Si3N4 on the polar faces of Al0.25Ga0.75N, N atom (bonded to 2 Al at 1.84 to 1.94 Å and 2 Ga at 1.90 to 1.91 Å; 4.6 Å from the defect's centre; 1.3 Å into the Al0.25Ga0.75N from the interface at the N face (000-1) of Al0.25Ga0.75N) at an N vacancy (charge +3; 5.8 Å into the Al0.25Ga0.75N from the interface at the N face (000-1) of Al0.25Ga0.75N) in a stack
functional: HSE
remark: one small model of the interface
IAO-derived net atomic charge q(N) in the ground state: -1.01 e

Al$_2$SiO$_5$/GaN(0001) stack, N atom (bonded to 1 Ge at 1.92 Å and 3 Ga at 1.96 to 2.02 Å; bonded to the added Ge; 1.5 Å into the GaN from the interface at the Ga face (0001) of GaN) at a Ga dangling bond (backed by three N) with Ge in place of the Ga (charge +1; spin moment 1 μB; 0.9 Å into the GaN from the interface at the Ga face (0001) of GaN) in a stack
functional: HSE
remark: one small model of the interface
IAO-derived net atomic charge q(N) in the ground state: -0.84 e